DFT results

[r²SCAN+rVV10] Zr(NMe2)4 adsorbed on GaN(0001), with OH on three in four of the top Ga atoms and H2O on the rest, coverage 0.95 per nm², reacted: ZrC8H26N4 (with H2 from the surface, on O) (remark: not checked against measurements; the slab has an unscreened polarization field; the surface is metastable, as it has a lower form; other products may be lower): reactive adsorption energy from the gas (negative if exothermic) = -3.38 eV
[ωB97M-V//r²SCAN+rVV10] SiMe3(OMe) adsorbed on bare monoclinic ZrO2(-111), coverage 0.75 per nm², reacted: split into SiC3H9 (on O) and CH3O (on Zr), 1 Si-O bond opened (remark: not checked against measurements; other products may be lower): reactive adsorption energy from the gas (negative if exothermic) = -2.43 eV
[r²SCAN+rVV10] SiF4 on an otherwise clean Ti(0001) surface, coverage 0.84 per nm², reacted: split into SiF3 (on Ti) and F (on Ti), 1 Si-F bond opened (remark: this method missed its lab check; the slab's magnetism is unchecked; the slab's magnetism is probably much exaggerated; other products may be lower): reactive adsorption energy from the gas (negative if exothermic) = -2.95 eV
[ωB97M-V//r²SCAN+rVV10] O3 on unpassivated GaSb(110), coverage 0.63 per nm², reacted: split into 3 × O (on Ga and Sb), 2 O-O bonds opened (remark: the same calculation in r2SCAN+rVV10 missed its lab check; other products may be lower): reactive adsorption energy from the gas (negative if exothermic) = -8.25 eV
[r²SCAN+rVV10] GaMe3 adsorbed on GaAs(110), with one OH on each top Ga and one H on each top As, coverage 0.74 per nm², reacted: split into GaC2H7O (with OH from the surface, unbound) and CH3 (on Ga), 1 Ga-C bond opened (remark: not checked against measurements; the surface is metastable, as it has a lower form; other products may be lower): reactive adsorption energy from the gas (negative if exothermic) = -1.59 eV
[r²SCAN+rVV10] ZrCl4 precursor or reactant on an unpassivated β-Si3N4(10-10) surface, coverage 0.76 per nm², reacted: split into ZrCl2 (on N and Si) and 2 × Cl (on Si), 2 Zr-Cl bonds opened (remark: not checked against measurements; other products may be lower): reactive adsorption energy from the gas (negative if exothermic) = -6.75 eV
[HSE06-D3//r²SCAN+rVV10] SiH2Cl2 on hydroxylated α-Al2O3(1-102) (4.1 terminal OH, 4.1 bridging OH per nm²), coverage 0.82 per nm², reacted: split into SiH2Cl (on O) and Cl (on Al), 1 Si-Cl bond opened (remark: not checked against measurements; other products may be lower): reactive adsorption energy from the gas (negative if exothermic) = -1.94 eV
[RPBE-D3//r²SCAN+rVV10] CF2 on fluorinated anatase TiO2(001) with on-top F at 4.7 nm⁻², coverage 0.78 per nm², reacted: split into CF (on O and Ti) and F (on Ti), 1 C-F bond opened (remark: not checked against measurements; the real surface's reconstruction is left out; other products may be lower): reactive adsorption energy from the gas (negative if exothermic) = -1.59 eV
[RPBE-D3//r²SCAN+rVV10] adsorbed XeF2 on Si(111):Cl with every surface Si site bearing one Cl, coverage 0.87 per nm², reacted: split into Xe (unbound) and 2 × F (on Si), 2 Xe-F bonds opened (remark: not checked against measurements; other products may be lower): reactive adsorption energy from the gas (negative if exothermic) = -4.16 eV
[r²SCAN+rVV10] Hf(NMe2)4 adsorbed on bare WC(0001), ending in W, coverage 1.14 per nm², reacted: split into HfC8H23N4 (on W) and H (on W), 1 C-H bond opened (remark: this method missed its lab check; other products may be lower): reactive adsorption energy from the gas (negative if exothermic) = -5.47 eV
[HSE06-D3//r²SCAN+rVV10] Si2H6 adsorbed on Ge(100)-(2×1), with one OH and one H on each dimer, and every OH on the same side of the row, coverage 0.78 per nm², reacted: split into SiOH3 (with OH from the surface, on Ge) and SiH4 (unbound), 1 Si-H and 1 Si-Si bonds opened and 1 Si-H bond formed (remark: not checked against measurements; other products may be lower): reactive adsorption energy from the gas (negative if exothermic) = -1.58 eV
[r²SCAN+rVV10] HfCp(NMe2)3 adsorbed on bare C54-TiSi2(001), coverage 0.64 per nm², reacted: split into HfC6H18N3 (on Si and Ti) and C5H5 (on Ti), 5 Hf-C bonds opened (remark: not checked against measurements; the thin slab distorts; the surface is metastable, as it has a lower form; other products may be lower): reactive adsorption energy from the gas (negative if exothermic) = -2.41 eV